First-principles data

We ran r²SCAN, for the best-conducting or the mean polarisation on WTaAs4 [Cm, monoclinic] and found that its energy of the lowest-lying plasmon mode for the most conducting or the mean polarization is 21.68 eV.

When Mg2PdGa [Fm-3m] (wavelength: 633, thickness: 10) is calculated with PBEsol, for the best-conducting or the mean polarisation, the energy of the lowest-lying plasmon mode for the most conducting or the mean polarization is 12.95 eV.